Simulation summary

Q: What does DFT-HSE06 give for Ge1 Se3 Zn1 (R-3)?
A: The mean atomic volume is 24 Å3/atom.

Q: What does DFT-HSE06 give for Ge1 Ti2 (I4/mmm)?
A: The near-Fermi-level density of states (DOS, window half-width ≈ 0.2 eV) is 0.438 states/eV per atom and the mean Fermi velocity ⟨vF⟩ is 2.704 10⁵ m/s.